DFT results

Crystal & Symmetry & Functional & Remark & Bulk modulus [GPa] \\
\hline
LiFeSn2O6 & C2/c & PBEsol & not the ground state & 112 \\
Co8W & #139 & PBEsol & - & 257 \\
Ag2Pt3 & #166 & PBEsol & - & 214 \\
IrRuLaAsP & #20 & MACE-MPA-0 (machine-learned potential) & doubtful: it relaxed to a cell whose proportions differ from the given one's by over 8% & 94 \\
ordered PtS0.8Se1.2 & #156 & rVV10 & - & 53 \\
Sc2AsO & #166 & HSE06 & - & 122 \\
V4SnC2Se & P-6m2 & PBEsol & - & 176 \\
MgCdAgInS4 & Cm & PET-MAD-S 1.6 (machine-learned potential) & - & 54 \\
Al2Ga8RhIr & #97 & HSE06 & - & 105 \\
Sn2Nb & #70 & PBEsol & - & 109 \\
NbFeGe2 & #129 & PBEsol & - & 163 \\
BiGaNi2TiHf & #43 & SevenNet-l3i5 (machine-learned potential) & - & 116 \\
Pd7Te & Fm-3m & SevenNet-l3i5 (machine-learned potential) & - & 152 \\
SnPtGe & F-43m & PBEsol & - & 117 \\
Ga2In4PAs5 & #6 & PBEsol & - & 61 \\
MgSc2Se4 & P-42m & r2SCAN & - & 29 \\
ordered Cd0.5Zn0.5Si0.5Ge0.5As2 & #82 & PBEsol & - & 67 \\
Ti2CuAl3 & P3m1 & EAM (force field) & - & 77 \\
Sc2Bi5YO12 & #1 & SevenNet-0 (machine-learned potential) & - & 83 \\
TaMg2N3 & #12 & PBEsol & - & 194 \\
BiY4Te3 & #65 & PBEsol & - & 66 \\
Ga3TeSeS & #8 & PET-OMAD-S+D3(BJ) (machine-learned potential) & - & 37 \\
HfTi2N & Cmmm & MACE-MPA-0 (machine-learned potential) & - & 147 \\
PtAuAg2 & R-3m & PBEsol & - & 171 \\
H4AlInCl10 & P1 & MACE-MPA-0+D3(BJ) (machine-learned potential) & - & 6 \\
ordered Zr2.5Ti1.5PdAu & #44 & PET-OMat-S (machine-learned potential) & - & 118 \\
ScNbC2 & P63/mmc & PET-MAD-S 1.6 (machine-learned potential) & - & 210 \\
AlW4NbN6 & #156 & PET-OMat-S (machine-learned potential) & - & 261 \\
ordered IrAsTe0.5Se0.5 & #4 & PBEsol & - & 165 \\
PdIrAg6Ru & #44 & SevenNet-l3i5 (machine-learned potential) & - & 118 \\
Tl2Pd3SeS & #160 & HSE06 & - & 55 \\
GaCu2Mn & #225 & PBEsol & - & 142 \\